First-principles data

crystal, space group, functional, remark, result
KLaO₂, "R3̄m, rhombohedral", r²SCAN shifted to the HSE06 gap, -, long-wavelength limit of the optical refractive index n∞ 1.84; electronic dielectric constant 3.37; index of refraction n for 589 nm light 1.87; static electronic birefringence 0.092; birefringence at 589 nm 0.100; Abbe's number 37
La₂AgC₂, "C2/c, monoclinic", r2SCAN, -, DOS at the Fermi level 0.55 per eV per atom
ZrCrMn, "Imma, orthorhombic", r2SCAN, -, "unscreened Drude plasma frequency ħω_p 3.38 eV; minimum principal-axis bare plasma energy ħω_p,min 2.99 eV; lowest bulk plasmon energy 8.55 eV; solar absorptivity of the opaque material 42 %; fraction of daylight transmitted by a 10-nm-thick film 20 %; hyperbolic window width 0.00 eV"
Ag₂CuF₄, "C2/m, monoclinic", r2SCAN, -, C46 0.9 GPa
LiTl₂SrBr₅, "Cmc2₁, orthorhombic", r²SCAN+rVV10, -, E_form -1.60 eV atom⁻¹
CuMg₂Ta₂O₈, "C2/c, monoclinic", r2SCAN, -, Cu atomic magnetic moment μ(Cu) 0.71 μ_B
TbYNBr₃, "C2/m, monoclinic", r²SCAN+rVV10, -, Y–N nearest-neighbor distance 2.23 Å; Tb–N nearest-neighbor distance 2.32 Å; Y–Br nearest-neighbor distance 2.88 Å; Tb–Br nearest-neighbor distance 2.94 Å
LaMgPd₄Zn₂, "R3̄m, rhombohedral", r2SCAN, -, Mg–Pd nearest-neighbor distance 2.57 Å; Pd–Zn nearest-neighbor distance 2.61 Å; La–Pd nearest-neighbor distance 3.07 Å
SrMgIn₂, "Pnma, orthorhombic", r2SCAN, -, "unscreened Drude plasma frequency ħω_p 2.54 eV; minimum principal-axis bare plasma energy ħω_p,min 2.22 eV; lowest bulk plasmon energy 10.97 eV; LSPR quality factor −ε′/ε″ (λ = 633 nm) 0.24; solar absorptivity of the opaque material 36 %; fraction of daylight transmitted by a 10-nm-thick film 14 %"
Fe4Ti2O9, Cc, r²SCAN+U, -, electron density-of-states effective mass 12 m_0; conduction band effective density of states Nc at room temperature 1.1e+21 cm^-3; separation between the lowest conduction band and the next one of the same spin 0.04 eV; density of states effective mass of holes 25 m_0; effective valence band density of states (300 K) 3.2e+21 cm^-3; valence-band separation Ev1 − Ev2 within the VBM spin channel 0.05 eV
BaMo(AsO₄)₂, "P3̄, trigonal", r²SCAN+U, -, hole effective mass in the ab plane 6.6 m_0; hole effective mass along c 41 m_0
Sc₆Pd₂In, "Immm, orthorhombic", r2SCAN, -, resistivity–mean free path product along the worst axis 47.0 ×10⁻¹⁶ Ω m²
Sr₅InAl₈, "R3̄m, rhombohedral", r2SCAN, -, real relative permittivity (n² − k²) at 633 nm 1.3; ε2 at 633 nm 20
Gd₄O₄(BO₃)Cl, "P2₁/c, monoclinic", HSE06, -, calculated Eg^dir 6.20 eV
Ti5Ga3, I4/mcm, r2SCAN, -, average atomic basin volume of titanium from Bader analysis 12.6 Å3; average atomic basin volume of gallium from Bader analysis 22.2 Å3
Rb₃IrF₆, "C2/m, monoclinic", r2SCAN, -, energy above hull (E_hull) 10 meV per atom; cohesive energy per atom 3.96 eV atom⁻¹; mass density 4.95 g/cc; spin-orbit-corrected formation energy per atom -2.506 eV atom⁻¹
GaOF, "P4₁2₁2, tetragonal", r2SCAN, -, number of 4s electrons per gallium atom in filled states 0.5; band center ε_4s − E_VBM of occupied Ga states -5.74 eV; number of 4p electrons per gallium atom in filled states 0.7; band center ε_4p − E_VBM of occupied Ga states -3.64 eV; number of 2p electrons per oxygen atom in filled states 5.0; band center ε_2p − E_VBM of occupied O states -1.99 eV
HgAuSe, "C2/m, monoclinic", r²SCAN+rVV10 shifted to the HSE06 gap, -, "nb(589 nm) 3.39; index of refraction at 589 nm along a principal axis tilted 56° from a 3.57; n (λ = 589 nm, E at 34° to c) 5.39"
C₂₂H₂₇CoO₆Ti, "P1, triclinic", r²SCAN+rVV10, -, number of 3d electrons per titanium atom in filled states 2.3; band center ε_3d − E_VBM of occupied Ti states -2.64 eV; number of 3d electrons per cobalt atom in filled states 7.8; band center ε_3d − E_VBM of occupied Co states -1.56 eV; number of 1s electrons per hydrogen atom in filled states 0.7; band center ε_1s − E_VBM of occupied H states -5.76 eV
CaMg₉Pt₂, "I4₁/amd, tetragonal", r2SCAN, -, R at λ = 450 nm 67 %; R at λ = 550 nm 75 %; R at λ = 633 nm 76 %; R at λ = 650 nm 76 %
C₁₈H₁₃Br₃N₂O, "P1̄, triclinic", r²SCAN with spin–orbit coupling, -, valence-band spin splitting 0.00 meV; spin-splitting parameter α of the valence band 0.00 eV Å; conduction-band spin splitting 0.00 meV; spin-splitting parameter α of the conduction band 0.00 eV Å
Na4Ho3TmSe8, R-3m, HSE06, 4f levels left out, calculated bandgap energy 2.64 eV
LaY2Al6, P6/mmm, r2SCAN, -, minimum Al–Al interatomic distance 2.59 Å; Y–Al nearest-neighbor distance 3.20 Å; La–Al nearest-neighbor distance 3.23 Å
YBi₃Se₆, "P2₁/m, monoclinic", r²SCAN+rVV10, -, B/G 2.64; longitudinal sound velocity 2.97 km s⁻¹; transverse sound velocity 1.49 km s⁻¹; mean acoustic wave velocity 1.67 km s⁻¹; Debye characteristic temperature 163 K; lower limit of lattice thermal conductivity 0.36 W m⁻¹ K⁻¹